{"compound": "c-silicon", "system": "Mn interstitial, charge 0, spin 3/2, about C3v symmetry, nucleus: Si with 4 Si at 2.35 to 2.36 Å, 4.5 Å from the atom with the most spin, mean of 6 alike", "method": "r²SCAN on HSE06 geometries", "remark": "the isotropic part lacks core polarization", "²⁹Si Fermi contact term [MHz]": 3.26, "²⁹Si dipolar hyperfine coupling T (A∥ = a_iso + 2T) [MHz]": -0.26}